Computed values

At the r2SCAN meta-GGA level, an interstitial I atom (I(i)) in Pd (Fm-3m) (p(HI) = p(H2) = 1 bar, assuming no compound formation) (remark: not checked against measurements; run without spin, though r2SCAN would give the crystal moments; the small cell strains the interstitial, raising its energy) shows a log10 of the solubility in I atoms per host atom (100 °C) of -62.8, a log10 of the solubility in I atoms per host atom (400 °C) of -36.9 and a log10 of the solubility in I atoms per host atom (800 °C) of -24.8.